We ran VASP (PBEsol with hybrid band edges) on germanium containing 10^20.48 gallium atoms per cm³ and grown at 850 °C and found that its common logarithm of the number of holes per cubic centimeter is 20.48 and its acceptor ionisation energy is 0.00817 eV.
We ran r2SCAN on TlNaO2 [R-3m] and found that its cell volume per atom is 13 A^3/atom.
We ran HSE06 on YKTe2 [R-3m] and found that its calculated minimum direct band gap is 3.03 eV.
We ran r2SCAN on Bi3LaO4I4 [Amm2] and found that its electron density-of-states effective mass is 0.33 m_e, its smallest principal value of the conduction-band effective mass tensor is 0.23 m_e, its electron effective mass in the heaviest direction is 0.75 m_e, its interband spacing to the next-higher band at the electron band edge is 1.56 eV, its hole density-of-states effective mass is 4.15 m_e and its hole effective mass in the lightest direction is 0.56 m_e.